DFT results

| Crystal | Space group | System | Theory | Result | experimental value |
|---|---|---|---|---|---|
| C$_{20}$H$_{18}$ | C2 | ε$_{biax}$ = +1.2% in the (001) plane | r2SCAN+rVV10 | computed VBM–CBM gap 3.09 eV | - |
| Fe$_3$Ge | Pm$\bar{3}$m | ε$_{biax}$ = +1% in the (001) plane | TPSS | magnetic moment per atom 1.68 μ_B/atom | unstrained Fe3Ge (cubic, Pm-3m): saturation moment per atom 1.65 μB |